bare Ru(0001), (benzene)(1,3-cyclohexadiene)ruthenium adsorbed on a full inhibitor layer of (dimethylamino)trimethylsilane (bound by SiMe3(NMe2) → SiC5H14N* + ½ H2; 1.9 per nm²), less one molecule per cell,, 1.57 nm² cell by r2SCAN+rVV10 → nearest-neighbor distance from the molecule's C to surface Ru 2.19 Å, minimum distance between ruthenium atoms of the molecule and surface ruthenium atoms 2.40 Å, Δz of the precursor's Ru from the undisturbed layer's top heavy atom, positive above it -2.5 Å, sum of the Bader net atomic charges over the adsorbed molecule -0.51 e